[rev-vdW-DF2] zinc adatom on the (0001) surface of ruthenium: smallest bond length between Zn of the adsorbate and Ru of the surface = 2.58 Å